Computed values

Compound  System  Functional  Remark  Binding energy (positive if bound) relative to 2 separate atoms of interstitial F 4.5 Å into the β-Ga2O3 (Fermi level at the VBM of β-Ga2O3) [eV]  Binding energy (positive if bound) relative to 2 separate atoms of interstitial F 4.5 Å into the β-Ga2O3 (Fermi level at mid-gap of β-Ga2O3) [eV]
V_O–2F complex near the a-Al₂O₃/β-Ga₂O₃(2̄01) interface  d_int = 0.7 Å (in a-Al₂O₃, from interface #2)  DFT-HSE06  one site in one model; a lower structure may be missing; includes a wider rearrangement of the stack; not checked against measurements  7.84  6.86